formula	space group	system	method	remark	result	measured
CoMn$_{3}$Ni$_{4}$	P4/mmm, tetragonal	+2.4% [110] uniaxial strain	MEAM (force field)	not the ground state	E$_{strained}$ − E$_{unstrained}$ 2.685 meV/atom; longitudinal stress in uniaxial tension (+) or compression (−) 3.144 GPa	-
chalcopyrite zinc germanium arsenide	-	-	LAK	-	E$_{form}$ -0.26 eV atom⁻¹	formation enthalpy = -73.2 kJ/mol